Simulation summary

| formula | system | theory | remark | result |
|---|---|---|---|---|
| the reaction CH3C(CH)OH* → CH3C(CH)O* + H* on Ru(10-15) | - | r2SCAN+rVV10//rev-vdW-DF2 | the same calculation in rev-vdW-DF2 missed its lab check | Ea from the adsorbed reactant 0.55 eV |
| the reaction Mo(CO)6* → Mo(CO)5* + CO* on Mo(110) precovered with 4.6 H per nm² | 1.75 nm² cell | optB88-vdW//rev-vdW-DF2 | the same calculation in rev-vdW-DF2 missed its lab check on clean surfaces' barriers | Ea from the adsorbed reactant 0.05 eV; ETS relative to the gas-phase reactant -4.36 eV; ETS(covered) − ETS(clean), both relative to the gas phase 0.01 eV |